CCSD(T)//ωB97X-D3(BJ) predicts that the ZrF3 + SiCl3F abstraction channel of the gas-phase ZrF4 + SiCl3 reaction (remark: the same calculation in ωB97M-V missed its lab check on transition metals' reaction enthalpies) has a Δ_rH(298 K) of 5.2 kJ/mol.
PW6B95-D3(BJ)//ωB97X-D3(BJ) predicts that the ligand-exchange pathway from TaH3F2 + BH3 to TaH4F + BH2F in the gas phase (remark: not checked against measurements) has a Δ_rH(298 K) of 79.6 kJ/mol.
r2SCAN-D4//ωB97X-D3(BJ) gives the gas-phase protonolysis Nb(N(CH3)2)5 + HCl → Nb(N(CH3)2)4Cl + HN(CH3)2 (remark: the same calculation in ωB97M-V missed its lab check on transition metals' reaction enthalpies) a Δ_rH(298 K) of -100.9 kJ/mol.
r2SCAN-D4//ωB97X-D3(BJ) predicts that the gas-phase ligand exchange RhCl3 + SiH(CH3)3 → RhHCl2 + SiCl(CH3)3 (remark: not checked against measurements; a ground state's spin is unsure) has a Δ_rH(298 K) of -138.1 kJ/mol.
ωB97M-V//ωB97X-D3(BJ) gives the MoI3 + CH3I abstraction channel of the gas-phase MoI4 + CH3 reaction (remark: this method missed its lab check on transition metals' reaction enthalpies) a Δ_rH(298 K) of -37.9 kJ/mol, a reaction Gibbs energy Δ_rG at 100 °C and 1 bar of -47.1 kJ/mol, a reaction Gibbs energy Δ_rG at 200 °C and 1 bar of -49.9 kJ/mol, a reaction Gibbs energy Δ_rG at 300 °C and 1 bar of -52.5 kJ/mol and a reaction Gibbs energy Δ_rG at 400 °C and 1 bar of -55.0 kJ/mol.
PBE0-D3(BJ)//ωB97X-D3(BJ) gives the gas-phase oxidative addition Ru(C2H5)Cp(CO) + HF → RuH(C2H5)CpF(CO) (remark: the same calculation in ωB97M-V missed its lab check on transition metals' reaction enthalpies; a species has a lower, rearranged form; the path may end in a higher isomer of the product) a Δ_rH(298 K) of 36.8 kJ/mol.
r2SCAN-D4//ωB97X-D3(BJ) gives the gas-phase protolysis NbCl5 + CH3C(O)OH → Nb(CH3C(O)O)Cl4 + HCl (remark: the same calculation in ωB97M-V missed its lab check on transition metals' reaction enthalpies) a Δ_rH(298 K) of -30.4 kJ/mol.
PBE0-D3(BJ)//ωB97X-D3(BJ) gives the homogeneous gas-phase protolytic reaction between Nb(OH)Cl4 and H2O producing Nb(OH)2Cl3 and HCl (remark: the same calculation in ωB97M-V missed its lab check on transition metals' reaction enthalpies) a Δ_rH(298 K) of 0.2 kJ/mol.
r2SCAN-D4//ωB97X-D3(BJ) gives the gas-phase protolysis Pt(MeCp)(CH3)3 + (CH3)2NNH2 → Pt(CH3N(CH3)NH)(MeCp)(CH3)2 + CH4 (remark: the same calculation in ωB97M-V missed its lab check on transition metals' reaction enthalpies) a Δ_rH(298 K) of -6.4 kJ/mol.
ωB97M-V//ωB97X-D3(BJ) predicts that the gas-phase ligand exchange Rh(EtCp)(cod) + AlH3 → RhH(cod) + AlH2(EtCp) (cod: 1,5-cyclooctadiene) (remark: not checked against measurements) has a Δ_rH(298 K) of 124.2 kJ/mol, a reaction Gibbs energy Δ_rG at 100 °C and 1 bar of 103.4 kJ/mol, a reaction Gibbs energy Δ_rG at 200 °C and 1 bar of 97.3 kJ/mol, a reaction Gibbs energy Δ_rG at 300 °C and 1 bar of 91.2 kJ/mol and a reaction Gibbs energy Δ_rG at 400 °C and 1 bar of 84.9 kJ/mol.
PBE0-D3(BJ)//ωB97X-D3(BJ) gives the homogeneous gas-phase protolytic reaction between BBr2I and HI producing BBrI2 and HBr a Δ_rH(298 K) of 13.4 kJ/mol.
ωB97M-V//ωB97X-D3(BJ) gives the gas-phase ligand exchange RuF5 + TiCl4 → RuClF4 + TiCl3F (remark: not checked against measurements) a Δ_rH(298 K) of -87.1 kJ/mol, a reaction Gibbs energy Δ_rG at 100 °C and 1 bar of -90.8 kJ/mol, a reaction Gibbs energy Δ_rG at 200 °C and 1 bar of -92.0 kJ/mol, a reaction Gibbs energy Δ_rG at 300 °C and 1 bar of -93.2 kJ/mol and a reaction Gibbs energy Δ_rG at 400 °C and 1 bar of -94.4 kJ/mol.
PW6B95-D3(BJ)//ωB97X-D3(BJ) predicts that the homogeneous gas-phase protolytic reaction between TaBr4Cl and HCl producing TaBr3Cl2 and HBr (remark: the same calculation in ωB97M-V missed its lab check on transition metals' reaction enthalpies) has a Δ_rH(298 K) of -1.8 kJ/mol.
PBE0-D3(BJ)//ωB97X-D3(BJ) predicts that the gas-phase ligand exchange BBr3 + SiCl(CH3)3 → BBr2Cl + SiBr(CH3)3 (remark: not checked against measurements) has a Δ_rH(298 K) of -8.2 kJ/mol.
r2SCAN-D4//ωB97X-D3(BJ) gives the gas-phase addition W((CH3)3CN)2(N(CH3)2)2 + HCl → W((CH3)3CNH)((CH3)3CN)(N(CH3)2)2Cl (remark: not checked against measurements) a Δ_rH(298 K) of -99.8 kJ/mol.
CCSD(T)//ωB97X-D3(BJ) predicts that the ligand-exchange pathway from ZrHF3 + AlH3 to ZrH2F2 + AlH2F in the gas phase (remark: not checked against measurements) has a Δ_rH(298 K) of 43.0 kJ/mol.
PBE0-D3(BJ)//ωB97X-D3(BJ) predicts that the gas-phase protolysis MnCp2 + HBr → MnCpBr + CpH (remark: the same calculation in ωB97M-V missed its lab check on transition metals' reaction enthalpies; a ground state's spin is unsure) has a Δ_rH(298 K) of -67.3 kJ/mol.
ωB97M-V//ωB97X-D3(BJ) gives the gas-phase protolysis Si(OCH3)2(OH)2 + H2O → Si(OCH3)(OH)3 + CH3OH a Δ_rH(298 K) of 3.5 kJ/mol, a reaction Gibbs energy Δ_rG at 100 °C and 1 bar of -2.1 kJ/mol, a reaction Gibbs energy Δ_rG at 200 °C and 1 bar of -4.2 kJ/mol, a reaction Gibbs energy Δ_rG at 300 °C and 1 bar of -6.3 kJ/mol and a reaction Gibbs energy Δ_rG at 400 °C and 1 bar of -8.6 kJ/mol.
ωB97M-V//ωB97X-D3(BJ) gives the gas-phase abstraction Rh(EtCp)(chd) + Br → Rh(cyclo[CH2CHCHCHCHCH])(EtCp) + HBr (chd: 1,3-cyclohexadiene) (remark: this method missed its lab check on transition metals' reaction enthalpies) a Δ_rH(298 K) of -21.1 kJ/mol, a reaction Gibbs energy Δ_rG at 100 °C and 1 bar of -34.3 kJ/mol, a reaction Gibbs energy Δ_rG at 200 °C and 1 bar of -37.9 kJ/mol, a reaction Gibbs energy Δ_rG at 300 °C and 1 bar of -41.6 kJ/mol and a reaction Gibbs energy Δ_rG at 400 °C and 1 bar of -45.2 kJ/mol.
ωB97M-V//ωB97X-D3(BJ) predicts that gas-phase MoO2Cl2 + CH3C(O)OH ⟶ MoO2(CH3C(O)O)Cl + HCl (remark: this method missed its lab check on transition metals' reaction enthalpies) has a Δ_rH(298 K) of 3.6 kJ/mol, a reaction Gibbs energy Δ_rG at 100 °C and 1 bar of 14.2 kJ/mol, a reaction Gibbs energy Δ_rG at 200 °C and 1 bar of 17.4 kJ/mol, a reaction Gibbs energy Δ_rG at 300 °C and 1 bar of 20.5 kJ/mol and a reaction Gibbs energy Δ_rG at 400 °C and 1 bar of 23.5 kJ/mol.
PBE0-D3(BJ)//ωB97X-D3(BJ) predicts that Ta(N(CH3)2)5 + HCOOH → Ta(N(CH3)2)4(HCOO) + HN(CH3)2 (gas phase) (remark: the same calculation in ωB97M-V missed its lab check on transition metals' reaction enthalpies) has a Δ_rH(298 K) of -92.0 kJ/mol.
PW6B95-D3(BJ)//ωB97X-D3(BJ) predicts that the ligand-exchange pathway from Mo(CH2CHCH2)4 + BH3 to MoH(CH2CHCH2)3 + BH2CH2CHCH2 in the gas phase (remark: not checked against measurements) has a Δ_rH(298 K) of 30.1 kJ/mol.
CCSD(T)//ωB97X-D3(BJ) predicts that ReCl5 + SiH2Cl2 → Re(SiHCl2)Cl4 + HCl (silylation, gas phase) (remark: not checked against measurements; strong spin-orbit coupling is left out; an atom bridges the metal and another atom in the product) has a Δ_rH(298 K) of 33.5 kJ/mol.
ωB97M-V//ωB97X-D3(BJ) predicts that the ligand-exchange pathway from ZrCl4 + BBr3 to ZrBrCl3 + BBr2Cl in the gas phase (remark: not checked against measurements) has a Δ_rH(298 K) of -10.3 kJ/mol, a reaction Gibbs energy Δ_rG at 100 °C and 1 bar of -17.0 kJ/mol, a reaction Gibbs energy Δ_rG at 200 °C and 1 bar of -18.7 kJ/mol, a reaction Gibbs energy Δ_rG at 300 °C and 1 bar of -20.3 kJ/mol and a reaction Gibbs energy Δ_rG at 400 °C and 1 bar of -21.9 kJ/mol.
CCSD(T)//ωB97X-D3(BJ) predicts that the ligand-exchange pathway from NbH3Cl2 + AlH3 to NbH4Cl + AlH2Cl in the gas phase (remark: not checked against measurements) has a Δ_rH(298 K) of 53.6 kJ/mol.
r2SCAN-D4//ωB97X-D3(BJ) predicts that the gas-phase oxidative addition Rh(hfac)(CO)2 + HI → RhH(hfac)I(CO)2 (hfac: hexafluoroacetylacetonate) (remark: the same calculation in ωB97M-V missed its lab check on transition metals' reaction enthalpies) has a Δ_rH(298 K) of -30.9 kJ/mol.
r2SCAN-D4//ωB97X-D3(BJ) predicts that the gas-phase protolysis AlF3 + HBr → AlBrF2 + HF has a Δ_rH(298 K) of 27.1 kJ/mol.
PW6B95-D3(BJ)//ωB97X-D3(BJ) predicts that the homogeneous gas-phase protolytic reaction between Ta(CH3O)2I3 and CH3OH producing Ta(CH3O)3I2 and HI (remark: the same calculation in ωB97M-V missed its lab check on transition metals' reaction enthalpies) has a Δ_rH(298 K) of -14.7 kJ/mol.
ωB97M-V//ωB97X-D3(BJ) gives the gas-phase protolysis TaH3Cp2 + HCl → TaH2Cp2Cl + H2 (remark: this method missed its lab check on transition metals' reaction enthalpies) a Δ_rH(298 K) of -72.8 kJ/mol, a reaction Gibbs energy Δ_rG at 100 °C and 1 bar of -65.2 kJ/mol, a reaction Gibbs energy Δ_rG at 200 °C and 1 bar of -63.3 kJ/mol, a reaction Gibbs energy Δ_rG at 300 °C and 1 bar of -61.6 kJ/mol and a reaction Gibbs energy Δ_rG at 400 °C and 1 bar of -60.0 kJ/mol.
r2SCAN-D4//ωB97X-D3(BJ) gives the gas-phase abstraction MoH2(EtCp)2 + O → MoH(EtCp)2 + OH (remark: the same calculation in ωB97M-V missed its lab check on transition metals' reaction enthalpies) a Δ_rH(298 K) of -155.4 kJ/mol.